Cd6SeS2Te3 (space group P31m)
functional: r²SCAN+SOC
formation energy: -0.64 eV per atom